DFT results

At the PBEsol level, Hf2ZrTl6Ga3 (Fmmm) shows a mean Hf–neighbor distance (12 nearest neighbors) of 3.121 Å.